{"compound": "CoY", "space_group": "P63/mmc, no. 194", "system": "at the lattice parameters of YRu", "method": "rev-vdW-DF2+SOC", "magnetic moment [μB/atom]": 0.30, "measured": "CoY (amorphous): saturation moment per atom = 0.3 μB (film, 4.2 K)"}
{"compound": "Co2O3", "space_group": "Cmcm, no. 63", "method": "DFT (LDA)", "remark": "not the ground state", "magnetic moment [μB/atom]": 0.62}
{"compound": "CoCu2O2Se2Sr2", "space_group": "I4/mmm, no. 139", "method": "DFT-PBEsol", "magnetic moment [μB/atom]": 0.24}
{"compound": "K3MnCl5", "space_group": "I4/mcm", "system": "spins alternating (101) planes", "method": "HISS", "magnetic moment [μB/atom]": 0.00}
{"compound": "C5Si3TiV", "space_group": "P3m1, no. 156", "system": "at the lattice parameters of TiSi3TaC5", "method": "PBEsol+SOC", "magnetic moment [μB/atom]": 0.03}
{"compound": "MnNi2", "space_group": "C2/m, no. 12", "system": "ε_[010] = +0.75%, uniaxial", "method": "N12", "magnetic moment [μB/atom]": 0.00}
{"compound": "L12 Fe3Ga", "space_group": "Pm-3m", "method": "DFT (r2SCAN)", "magnetic moment [μB/atom]": 1.81}
{"compound": "Co3Hf8Ni", "space_group": "P4/mmm, no. 123", "system": "(001) plane strained biaxially by +1.5%", "method": "DFT-PBEsol", "magnetic moment [μB/atom]": 0.09}